First-principles data

With G0W0@ωB97X-D3(BJ)//ωB97X-D3(BJ), we obtain for gaseous NiI(NH2) (name: amidoiodonickel) (remark: not checked against measurements) an electron binding energy of occupied level 19, numbered downward from the highest with degenerate levels taken together of 17.1 eV, an electron binding energy of occupied level 20, numbered downward from the highest with degenerate levels taken together of 20.4 eV, an electron binding energy of occupied level 21, numbered downward from the highest with degenerate levels taken together of 20.5 eV and an electron binding energy of occupied level 22, numbered downward from the highest with degenerate levels taken together of 26.7 eV.
Calculations on the reaction NiCp(NO)* → Ni(cyclo[CCHCHCHCH])(NO)* + H* on Si-terminated NiSi2(111) precovered with 5.2 CH3 per nm² (1.15 nm² cell) with rev-vdW-DF2 (remark: this method missed its lab check on clean surfaces' barriers) yield an E_TS − E_IS, with the adsorbed reactant as initial state of 1.47 eV and an apparent activation energy relative to the gas-phase reactant of 0.47 eV.